We ran DFT-PBEsol on MnFe2PtNi2 [P4mm] (+1% biaxial strain in the (001) plane) (remark: doubtful) and found that its net magnetic moment μ is 0.00 μ_B/atom.
When trigonal MnAgKCl6 [P312, #149] is calculated with DFT (r2SCAN), the net magnetic moment μ is 0.33 μ_B/atom.
We ran TASK on orthorhombic vanadium(IV) oxide (VO2) [Pbcn, #60] and found that its net magnetic moment μ is 0.33 μ_B/atom.
We ran vdW-DF2 on monoclinic Pt5Pd3Cr2 [Pm, #6] (AFM stacking of FM (001) layers) and found that its net magnetic moment μ is 0.00 μ_B/atom.
We ran DFT (LDA) on rhombohedral GaCo2Fe2 [R-3m, #166] and found that its net magnetic moment μ is 1.44 μ_B/atom.
We ran LDA+U on rhombohedral FeBaSb2O6 [R3, #146] and found that its net magnetic moment μ is 0.40 μ_B/atom.
When trigonal Rh3Mn2Sb [P-3m1, #164] (-3% biaxial strain parallel to (0001)) is calculated with AM05, the net magnetic moment μ is 1.52 μ_B/atom.
When rhombohedral VP2S6 [R3, #146] is calculated with r2SCAN+D3(BJ), the net magnetic moment μ is 0.11 μ_B/atom.